Computed values

Compound & Case & Theory & Remark & q(E$_{F}$ = E$_{VBM}$), 4H-SiC [e] & Stable charge state for E$_{F}$ at the 4H-SiC conduction band minimum [e] \\
\hline
O vacancy near the interface of SiO$_{2}$ on the polar faces of 4H-SiC & depth 3.1 Å in a-SiO$_{2}$ from interface 1, on Si-face 4H-SiC (0001), site with 2 Si bonds & HSE & one site in one model; shallow levels aren't counted & 2 & 0.00 \\